Computed values

crystal	space group	case	functional	remark	result	lab value
CrSi<sub>2</sub>	Fddd, #70	+2% biaxial strain in the (001) plane	revM06	-	computed E<sub>g</sub>^dir 2.543 eV; ΔE vs. the undeformed cell 8.696 meV/atom; mean in-plane stress σ<sub>∥</sub> (positive = tensile) 6.020 GPa	unstrained CrSi2 (P6222): smallest direct gap 0.67 eV (optical absorption)
AgCu<sub>3</sub>Al<sub>2</sub>	Cmmm, #65	-	PBEsol	-	bulk elastic modulus 137 GPa	-
TeO<sub>2</sub>	Pmc2<sub>1</sub>, #26	-	r2SCAN+D3(BJ)	doubtful	b 4.399 angstrom	-
ordered ScTe<sub>0.5</sub>S<sub>0.5</sub>	P6<sub>3</sub>/mmc, #194	-	OFR2	-	average volume per atom 20.5 Å³ per atom	-
MoGaB<sub>4</sub>	P6/mmm, #191	-	PBEsol	-	bulk elastic modulus 143 GPa	-
ordered Zr<sub>0.5</sub>Ti<sub>0.5</sub>AgCuIn	P-4m2, #115	on the lattice of ZrTiPd2Cu2In2	r²SCAN	-	mean nearest-neighbour distance 2.752 angstrom; average distance from the Ag site to its 14 nearest neighbors 2.958 angstrom	-
KMnF<sub>2</sub>Cl<sub>2</sub>	P4/mmm, #123	-	r2SCAN-L	-	heat of formation -2.19 eV atom⁻¹	-
ordered Zr<sub>0.5</sub>Ti<sub>0.5</sub>S<sub>3</sub>	Pm, #6	+5.4% shear strain between [010] and [001]	PET-OMat-S+D3(BJ) (machine-learned potential)	-	ΔE vs. the undeformed cell 4.630 meV/atom; shearing stress 1.402 GPa	-
SrMg<sub>2</sub>H<sub>6</sub>	P4/mmm, #123	-	HSE06	-	computed E<sub>gap</sub> 3.75 eV	-
AlPO<sub>4</sub>	P2<sub>1</sub>, #4	+2.4% biaxial strain in the (001) plane, other dimensions held	HSE06	-	computed E<sub>g</sub>^dir 7.251 eV; ΔE vs. the undeformed cell 1.772 meV/atom; mean in-plane stress σ<sub>∥</sub> (positive = tensile) 0.769 GPa	-
NbBrCl	P3m1, #156	-	rVV10	-	density of states within about 0.2 eV of the Fermi energy 0.491 states/eV per atom; ⟨v<sub>F</sub>⟩ 4.874 10⁵ m/s; modulus of rigidity (Hill average) 15.10 GPa; Hill-averaged Young's modulus 40.46 GPa; elastic stiffness coefficient c<sub>11</sub> 110.9 GPa; elastic stiffness coefficient c<sub>12</sub> 49.97 GPa	-
AlNbO<sub>4</sub>	Cmmm, #65	-	TM	-	effective mass of electrons 0.88 m_0	-